Calculated properties

Task: estimate the PW6B95-D3(BJ) on a saddle from the learned potential OrbMol-v2 result for the gas-phase ligand exchange NbCp(CO)4 + AlCl3 → NbCl(CO)4 + AlCpCl2 (remark: not checked against measurements; DFT didn't confirm this saddle).
Answer: transition-state electronic energy relative to the separated reactants (singlet path, step 2 of 2) 33.0 kJ/mol

Q: What does RPBE give for a lone aluminum adatom at a B step on Al(111) whose edge has zinc in every second site (remark: the adatom is metastable, as it's lower once it enters or rearranges the surface; the added element's arrangement is assumed)?
A: The energy at the step's foot relative to the terrace is -0.524 eV.

Q: What does HISS give for near-interface oxygen vacancy in a-ZrO2/a-SiO2 (d_int = 1.2 Å (in a-ZrO2, from interface #1)) (remark: one site in one model; shallow levels aren't counted; the defect moves or rebonds away from this site; a lower structure may be missing)?
A: The stable charge with the Fermi level at the VBM of amorphous ZrO2 is 2 e and the stable charge with the Fermi level at the CBM of amorphous ZrO2 is 0.00 e.

Q: What does r²SCAN give for In (space group I4/mmm) (bct structure, (011) plane sheared toward [1-11], with the other stresses relaxed) (remark: in r2SCAN the structure is unstable, or nearly so, even before it's strained)?
A: The strain normal to the plane (at 7.9% shear strain) is 2.8 %, the strain normal to the plane (at 8.8% shear strain) is 3.3 % and the strain normal to the plane (at 10.5% shear strain) is 4.8 %.